We ran r2SCAN+rVV10//rev-vdW-DF2 on the reaction MoH2Cp2* → MoH2(Cp)* + (Cp)* on Mo(321) precovered with 1.8 (Cp) per nm² (lateral cell area: 1.67 nm²) (remark: the same calculation in rev-vdW-DF2 missed its lab check on clean surfaces' barriers; the barrier may be far too high, as the path may not begin at the reactant's lowest pose; any barrier to entering the layer is left out) and found that its TS energy vs. gas-phase reactant is -3.29 eV.
When CH3OH* → CH3O* + H* on Ru(0001) precovered with 1.3 cod nm⁻² (1.59 nm² cell, cod: 1,5-cyclooctadiene) is calculated with optB88-vdW//rev-vdW-DF2 (remark: the same calculation in rev-vdW-DF2 missed its lab check on clean surfaces' barriers; any barrier to entering the layer is left out), the TS energy vs. gas-phase reactant is 0.00 eV.